When Mn2TaB (Cmcm, no. 63) is calculated with HISS, the calculated band gap is 0.0 eV.
We ran PET-OMat-S (machine-learned potential) on PbLiNaGeBr3Cl3 (R3, no. 146) (2 + 2 superlattice) and found that its formation energy from the elements is -1.3 eV per atom.
We ran r²SCAN on InAu2Zr3 (P4/mmm, no. 123) and found that its density of electronic states g(E) within roughly 0.4 eV on either side of the Fermi level is 0.853 states/eV per atom.
When MoCrO4 (R3m, no. 160) (1 + 1 superlattice) is calculated with PBEsol+DMFT, the largest persistent d-electron local moment in the paramagnet is 0.207 μ_B, the max. instantaneous d moment is 1.817 μ_B and the m*/m_band is 1.425.
We ran GGA-PBEsol on Ti4CrWAl2Ga2 (P2/m) (2 + 2 superlattice) and found that its density of electronic states g(E) within roughly 0.4 eV on either side of the Fermi level is 0.711 states/eV per atom, its spin polarization P close to the Fermi level is -16.01 % and its highest spin moment of any atom is 2.670 μ_B.
When GaNb (I4_1/amd, no. 141) is calculated with GGA-PBEsol, the V/N is 16 Å^3/atom.
We ran r²SCAN on Cr3Si-type AuV3 and found that its calculated band gap is 0.0 eV. Experiment gives it a band gap of 0 eV (A15, a metal, no gap).
We ran GGA-PBEsol on FeAlAg2Cl6I2 (P1, no. 1) (2 + 2 superlattice) and found that its V/N is 31 Å^3/atom.
When MoWIrPt5 (Cm) (2 + 2 superlattice) is calculated with LDA (remark: doubtful: it includes the strain energy of another functional's geometry), the formation energy from the elements is -0.2 eV per atom.
When Ag4Au2PtNi (Pc, no. 7) (2 + 2 superlattice) is calculated with r²SCAN, the formation energy from the elements is 0.0 eV per atom.
We ran HSE on tetragonal TiBaO3 (P4mm, no. 99) (remark: doubtful: two programs disagree under PBEsol) and found that its onset of the high-absorption region (α ≥ 10/μm) is 4.376 eV.
When TiCr2Te2Se2 (Cm, no. 8) (1 + 1 superlattice) is calculated with r²SCAN, the density ρ is 5.865 g cm⁻³, the average nearest-neighbor distance is 2.618 Å, the length of lattice vector a is 14.08 Å, the b lattice parameter is 3.792 Å, the unit cell dimension c is 6.792 Å and the ∠(a, c) of the conventional cell is 118.1 °.
When RhMn3Zr4 (P4/mmm, no. 123) is calculated with GGA-PBEsol, the V/N is 16 Å^3/atom.
We ran PET-OMAD-S (machine-learned potential) on Bi2SnGaAl (P4/mmm, no. 123) (2 + 2 superlattice) and found that its Hill shear modulus is 6.76 GPa, its Hill Young's modulus E_H is 19.43 GPa and its Poisson's ratio (Voigt–Reuss–Hill average) is 0.438.
We ran PET-MAD-S 1.6 (machine-learned potential) on Y2La2GePTe2 (Cmmm, no. 65) (1 + 1 superlattice) and found that its θ_D^el is 267.2 K.
When CrMoP2 (P-6m2) (2 + 2 superlattice) is calculated with HSEsol, the calculated band gap is 0.0 eV.